Simulation summary

- LaZnSi (P4/nmm): hybrid DFT (HSE06) calculated electronic band gap 0.0 eV